Computed values

tetragonal SrTiO3 [I4/mcm], La on Sr's site by hybrid DFT (HSE06) (remark: sensitive to the host's soft mode; the perfect host can distort, which the reference lacks) → total magnetic moment in charge state +1 0 μ_B
Mg3Se2S [Cc], N on S's site by r2SCAN+rVV10 with HSE06 band edges (remark: further charges may be stable) → emission FWHM at room temperature for electron capture in charge state 0 0.45 eV
SrB2S4 [P21/c], Li on Sr's site by r2SCAN with HSE06 band edges (remark: further charges may be stable) → number of unpaired electrons (q = 0) 1, number of unpaired electrons (q = -1) 0.00
rhombohedral CaMgSe2 [R-3m], Vac_Ca center, at the allowed chemical potentials that minimize its formation energy by r2SCAN with HSE06 band edges → formation energy at the VBM for charge state +2 0.95 eV, formation energy at the VBM for charge state 0 2.15 eV, formation energy at the VBM for charge state -1 2.32 eV, formation energy at the VBM for charge state -2 2.88 eV
zircon-type HfO4Si, diffusion of interstitial Co, charge state +1, unpaired electrons: 2 by DFT (r2SCAN) (remark: By the program's test, r2SCAN's top is a crossing of two electronic states, and not a smooth saddle) → migration barrier height along [0 0 1] 0.64 eV, E_m (3D, upper bound) 2.34 eV
black P [Cmce], P migration by the vacancy mechanism, path: the easiest that leads in all three directions by r2SCAN+rVV10 on a learned potential's paths → migration energy for three-dimensional diffusion 2.65 eV
2H-CSi, Ti_Si center, at the allowed chemical potentials that minimize its formation energy by r2SCAN with HSE06 band edges → defect formation energy E^f for a mid-gap Fermi level 2.31 eV
MgTe [F-43m], Cu on Mg's site by r2SCAN+rVV10 with HSE06 band edges → zero-phonon transition energy for electron capture by the q = 0 defect 2.24 eV, relaxation energy for electron capture in charge state 0 0.23 eV, mean phonon energy of the q → q − 1 electron-capture transition with q = 0 30 meV, lower-bound estimate of the Huang–Rhys parameter S for electron trapping in charge state 0 7.5, classical NMP barrier (e⁻ capture, initial charge state 0) 4.52 eV, luminescence peak if a centre of charge 0 captures an electron radiatively 2.02 eV
Ca3Ge2As4 [P21/c] by DFT (r2SCAN) → formation energy -0.93 eV per atom
orthorhombic AsK3S4(010) [Pnma], K termination above S by r2SCAN+rVV10 → out-of-plane displacement of outer potassium atoms (positive away from the slab centre) -0.18 Å
monoclinic AgCsHfTe3 [P21/m], Hf_Ag center, at the allowed chemical potentials that minimize its formation energy by r2SCAN+rVV10 with HSE06 band edges → formation energy at the VBM for charge state +3 0.68 eV, formation energy at the VBM for charge state +2 0.66 eV, formation energy at the VBM for charge state +1 0.83 eV, formation energy at the VBM for charge state 0 1.51 eV, formation energy at the VBM for charge state -1 2.56 eV
bixbyite O3Sc2, diffusion of interstitial As, charge state +5 by DFT (r2SCAN) (remark: r2SCAN's barrier changed by -0.57 eV from the smaller supercell to the larger, so it may not be converged in the cell's size) → migration barrier in all three dimensions 1.67 eV
orthorhombic CuGeTi(100) [Pnma], Ti termination above Cu by DFT (r2SCAN) → out-of-plane displacement of outer titanium atoms (positive away from the slab centre) -0.40 Å
tetragonal Cu2GeMgSe4(001) [I-42m], half a layer of Cu termination above 2 Se, from the bulk band edges by DFT (r2SCAN) → electron affinity 4.42 eV
orthorhombic DyFeO3(001), O termination above 2 O and Dy by r2SCAN+U → specific surface energy 1.53 J/m²
wurtzite AlN, O_N–Ti_Al by PBE0 → pairing energy (energy released on pairing) for O_N⁺¹ + Ti_Al⁺¹ → (O_N-Ti_Al)⁺² -0.76 eV, pairing energy (energy released on pairing) for O_N⁺¹ + Ti_Al⁰ → (O_N-Ti_Al)⁺¹ 0.30 eV, pairing energy (energy released on pairing) for O_N⁺¹ + Ti_Al⁻¹ → (O_N-Ti_Al)⁰ 1.21 eV, pairing energy (energy released on pairing) for O_N⁰ + Ti_Al⁻¹ → (O_N-Ti_Al)⁻¹ 1.23 eV
Sr2YAlTe5 [Cmc21], Al on Y's site, in the growth that favours it most by r2SCAN+rVV10 with HSE06 band edges → formation energy at the VBM for charge state +2 1.02 eV, formation energy at the VBM for charge state +1 0.79 eV, formation energy at the VBM for charge state 0 0.81 eV, formation energy at the VBM for charge state -1 2.39 eV, formation energy at the VBM for charge state -2 4.34 eV
monoclinic CaF8Zn3(010) [Cm], CaF8Zn3 termination above CaF8Zn3 by DFT (r2SCAN) → mean in-plane tensile surface stress 0.6 N/m
LaMg11Ag [C2/m], (110) surface, ending in Mg over Mg3Ag and, on the other side, ending in Mg over LaMg4 by DFT (r2SCAN) → mean specific surface energy 0.86 J/m², tensile surface stress averaged over both faces and all in-plane directions 0.4 N/m
tetragonal MoW(001) [P4/nmm], 2 Mo termination above MoW by DFT (r2SCAN) → work function 3.77 eV
beta-Mg2O7P2 [C2/m], H_i center by r2SCAN with HSE06 band edges → (+1/-1) transition level above the valence band 4.35 eV, (+1/-1) transition level below the conduction band 3.15 eV
tetragonal AgBSe2(101) [I-42d], Se termination above B, from the bulk band edges by hybrid DFT (HSE06) → electron affinity 3.33 eV
monoclinic O2Zr [P21/c], Al_Zr–Si_Zr by PBE0 → pairing energy (energy released on pairing) for Al_Zr⁰ + Si_Zr⁰ → (Al_Zr-Si_Zr)⁰ 1.00 eV, pairing energy (energy released on pairing) for Al_Zr⁻¹ + Si_Zr⁰ → (Al_Zr-Si_Zr)⁻¹ 0.87 eV
cubic HfS2 [Fd-3m], Fe_Hf center by r2SCAN with HSE06 band edges (remark: further charges may be stable) → emission FWHM at room temperature for electron capture in charge state +1 0.32 eV